First-principles data

Zr2Se3S, sheet; DFT (PBE) (remark: doubtful: the cell and its end members may not have kept one structure); mixing energy relative to isostructural ZrS$_2$ and ZrSe$_2$ sheets: 1.491 meV/atom